First-principles data

| Crystal | Space group | Functional | Remark | Enthalpy of mixing ΔH_mix from the Cm end members Al2InB3Sb6 and Al2InB3As6 [meV atom⁻¹] |
|---|---|---|---|---|
| Al2AsB3InSb5 | P1 | AM05 | doubtful: it includes the strain energy of another functional's geometry | -38.63 |
| Al2As3B3InSb3 | Cm | r²SCAN+rVV10 | doubtful: it includes the strain energy of another functional's geometry | 90.07 |